DFT results

| crystal | system | theory | remark | result |
|---|---|---|---|---|
| hydroxylated monoclinic HfO2(-111), with 2.3 terminal OH and 2.3 bridging OH per nm² | C atom (in C6H14O2Ti; bonded to 3 H and C; 2.4 Å above the adsorbate-free surface's top heavy atom; one of 2 alike) of the adsorbed product of the step O-H* + O-Ti(OiPr)3* → (O)2Ti(OiPr)2* + iPrOH (earlier: Ti(OiPr)4 binds at O-H and loses OiPr as iPrOH), coverage 0.76 per nm² | r²SCAN on r²SCAN+rVV10 geometries | the product may have lower forms | ground-state q_Bader(C) 0.04 e; Bader atomic charge q(C) in the core-hole final state, hole charge counted -1.10 e; number of electrons gained by the adsorbate on core-hole formation from Bader analysis, which overestimates the charge transfer 0.15; difference between the highest and lowest initial-state C 1s shifts of like atoms 0.12 eV |
| clean p(2×2)-reconstructed Si0.5Ge0.5(100) surface with asymmetric dimers | C atom (bonded to H, 2 C and O) of intact adsorbed iPrOH, at a coverage of 0.82/nm² | r²SCAN on r²SCAN+rVV10 geometries | one random arrangement of the alloy | ground-state q_Bader(C) 0.31 e |